Computed values

tetragonal ScCo2RuC (scandium cobalt ruthenium carbide) [P4/mmm, no. 123], (101) facet, terminated by ScCoC over CoRu and, on the other side, terminated by CoRu over ScCoC by r2SCAN meta-GGA → mean specific surface energy 2.68 J m-2, mean direction-averaged surface stress (tensile positive) 2.8 N/m
trigonal BaGe4O9(10-11) slab [P321, no. 150], terminated by a half-occupied layer of O over Ge and, on the other side, terminated by a half-occupied layer of O over Ge2O3 by r2SCAN meta-GGA → mean specific surface energy 1.27 J m-2, mean direction-averaged surface stress (tensile positive) 0.4 N/m
hexagonal K6HgSe4 (potassium mercury selenide) [P6_3mc, no. 186], (10-11) facet, terminated by a half-occupied layer of K over KSe2 and, on the other side, terminated by a half-occupied layer of K over Se by r²SCAN+rVV10 → mean specific surface energy 0.43 J m-2, mean direction-averaged surface stress (tensile positive) 0.1 N/m
monoclinic CuNiV4O12 (copper nickel vanadium oxide) [C2, no. 5], (010) facet, terminated by 2 O over CuV2O2 and, on the other side, terminated by 2 O over 2 V by r²SCAN+U → mean specific surface energy 0.55 J m-2, mean direction-averaged surface stress (tensile positive) -0.7 N/m
tetragonal Ba-Mg-Sn compound BaMg2Sn2(001) slab [P4/nmm, no. 129], terminated by a half-occupied layer of Ba over Sn, 2 Mg, Sn and Ba and, on the other side, terminated by a half-occupied layer of Ba over Sn by r2SCAN meta-GGA → mean specific surface energy 0.78 J m-2, mean direction-averaged surface stress (tensile positive) 0.7 N/m
monoclinic Sr6Sc2Al4O15 (strontium scandium aluminum oxide) [C2, no. 5], (201) facet, terminated by O (out of SrAlO) over SrO, SrAl (out of SrAlO) and O and, on the other side, terminated by O (out of SrAlO) over SrAl (out of SrAlO) and O by r2SCAN meta-GGA → mean specific surface energy 1.49 J m-2, occupied surface-state energy referenced to the valence band top 1.80 eV, energy separation of unfilled surface states below the conduction-band bottom 0.78 eV, mean direction-averaged surface stress (tensile positive) -0.2 N/m
hexagonal Ba-Sr-In-Al compound Ba2Sr3InAl5(0001) slab [P-6m2, no. 187], terminated by SrIn over Ba and, on the other side, terminated by Ba over Al by r2SCAN meta-GGA → mean specific surface energy 0.54 J m-2, mean direction-averaged surface stress (tensile positive) 0.4 N/m
monoclinic Nb3VO8 (niobium vanadium oxide) [Cm, no. 8], (001) facet, terminated by 2 O over O and, on the other side, terminated by 2 O over NbVO by r2SCAN meta-GGA → mean specific surface energy 0.82 J m-2, mean direction-averaged surface stress (tensile positive) 3.4 N/m